| Formula | Symmetry | Functional | Result |
|---|---|---|---|
| Lu3BiO3 | #12 | r2SCAN | bulk over shear modulus 2.25; longitudinal sound speed 4.12 km/s; transverse sound speed 2.18 km/s; mean sound speed 2.43 km/s; Debye temperature 278 K; minimum lattice thermal conductivity 0.70 W/(m K) |
| BaNiIn4 | #63 | r2SCAN | colour CIELAB (L*) 84; colour CIELAB (a*) 0.00; colour CIELAB (b*) 3; colour CIELAB (C*) 3 |